DFT results

CoLa₅O₁₆Re₃ in P-1, No. 2 was studied in r²SCAN+U, where its elastic tensor component C44 equals 73.6 GPa, its elastic tensor component C55 equals 69.6 GPa, its elastic tensor component C66 equals 64.7 GPa, its elastic tensor component C14 equals 5.8 GPa, its elastic tensor component C15 equals 4.6 GPa and its elastic tensor component C16 equals -15.2 GPa.